Crystal; System; Theory; Remark; Result
amorphous MoO3 slab with a surface OH density of 4.1 per nm², modeling the native oxide on molybdenum; inhibitor layer of ethanol (bound by EtOH + OH* → C2H5O* + H2O), 1.46 nm² supercell; r²SCAN+rVV10; "this method missed its lab check on layers' densities and losses; one patch of a glass that a learned potential made"; saturation coverage (until sites run out or further molecules gain over 0.6 eV less than the first) 3.4 molecules per nm²
W(110) (clean surface); inhibitor layer of benzotriazole (bound by benzotriazole → C6H5N3*), 1.48 nm² supercell; rev-vdW-DF2//r²SCAN+rVV10; "r2SCAN+rVV10 missed its lab check on layers' densities and losses; sensitive to the site"; saturation coverage (until sites run out or further molecules gain over 2.0 eV less than the first) 2.0 molecules per nm²
amorphous Al2O3 with 7.2 OH per 100 Å² of surface; inhibitor layer of ethanethiol (bound by EtSH + OH* → C2H5S* + H2O), 1.11 nm² supercell; ωB97M-V//r²SCAN+rVV10; "r2SCAN+rVV10 missed its lab check on layers' densities and losses; one patch of a glass that a learned potential made; the full layer is unfavourable at 200 °C and 100 Pa; the slab has a lower form"; saturation coverage (until sites run out or further molecules gain over 0.5 eV less than the first) 4.5 molecules per nm²
amorphous HfO2 with 6.7 OH per nm²; inhibitor layer of CF3COOH (bound by CF3COOH + OH* → C2O2F3* + H2O), 1.19 nm² cell; ωB97M-V//r²SCAN+rVV10; "r2SCAN+rVV10 missed its lab check on layers' densities and losses; one patch of a glass that a learned potential made"; saturation coverage (until sites run out or further molecules gain over 1.0 eV less than the first) 4.2 molecules per nm²
bare TiN(100); inhibitor layer of diethyl disulfide (bound by Et2S2 → 2 C2H5S*), 1.78 nm² cell; RPBE//r²SCAN+rVV10; "r2SCAN+rVV10 missed its lab check on layers' densities and losses; its electronic state is in doubt"; saturation coverage (until sites run out or further molecules gain over 1.3 eV less than the first) 2.8 molecules per nm²
methylated amorphous SiO2 with 2.8 Si-CH3/nm² and 1.4 OH/nm² (model of SiOCH); inhibitor layer of 1,3-dimethylimidazol-2-ylidene (bound by IMe + H* → C5H9N2*), 1.45 nm² supercell; ωB97M-V//r²SCAN+rVV10; "r2SCAN+rVV10 missed its lab check on layers' densities and losses; one more molecule would fit; one patch of a glass that a learned potential made; the slab may have a lower form; this layer may not form"; saturation coverage (until sites run out or further molecules gain over 0.7 eV less than the first) 0.7 molecules per nm²
bare Cu(111); inhibitor layer of butanethiol (bound by BuSH → C4H9S* + ½ H2), 1.48 nm² cell; rev-vdW-DF2//r²SCAN+rVV10; r2SCAN+rVV10 missed its lab check on layers' densities and losses; saturation coverage (until sites run out or further molecules gain over 1.1 eV less than the first) 6.1 molecules per nm²
hydrogen-passivated Si0.5Ge0.5(100)-(2×1) surface with a single H on every dimer atom; inhibitor layer of (dimethylamino)trimethylsilane (bound by SiMe3(NMe2) + H* → SiC3H9* + C2H7N), 1.22 nm² supercell; r²SCAN+rVV10; "this method missed its lab check on layers' densities and losses; this layer may not form"; saturation coverage (until sites run out or further molecules gain over 0.5 eV less than the first) 2.4 molecules per nm²